With hybrid DFT (HSE06), we obtain for Ti-site Ni in anatase TiO2 (I41/amd) (charge -1, spin 1/2, about D2d symmetry, nucleus: O with 1 Ni at 1.85 Å and 2 Ti at 1.95 Å, 1.85 Å from the atom with the most spin, mean of 2 alike) a ¹⁷O isotropic hyperfine coupling constant of -4.01 MHz, a uniaxial hyperfine constant b of the oxygen-17 nucleus (A∥ = a + 2b) of 6.47 MHz, a ¹⁷O NQCC of -5.03 MHz, an EFG asymmetry parameter η of 0.85, an integrated spin magnetization in the atom's Voronoi volume of -0.052 electrons and a local p-channel spin population (PAW-sphere projection) of -0.044 electrons.